Q: What does transition-state theory on optB88-vdW//r2SCAN+rVV10 (no better than guessing on published processes) give for the initial uptake of RuO4 with no inhibitor on bare Ru(0001) versus amorphous Al2O3 with 7.2 F per nm² (precursor pressure of 10 Pa) (remark: r2SCAN+rVV10 missed its lab check on sticking probabilities; first steps on ideal surfaces, not a film's selectivity; one patch of a glass that a learned potential made; the limits are for a further step that takes 1 s or no time; the slab has a lower form; this approach missed its lab check on selectivity; uptake on Ru(0001) may be too high)?
A: The lower limit of log10 of the uptake rate on Ru(0001) over that on fluorinated Al2O3 (150 °C) is 6.9, the lower limit of log10 of the uptake rate on Ru(0001) over that on fluorinated Al2O3 (250 °C) is 6.4, the lower limit of log10 of the uptake rate on Ru(0001) over that on fluorinated Al2O3 (350 °C) is 6.0, the upper limit of log10 of the uptake rate on Ru(0001) over that on fluorinated Al2O3 (150 °C) is 16.2, the upper limit of log10 of the uptake rate on Ru(0001) over that on fluorinated Al2O3 (250 °C) is 16.4 and the upper limit of log10 of the uptake rate on Ru(0001) over that on fluorinated Al2O3 (350 °C) is 16.4.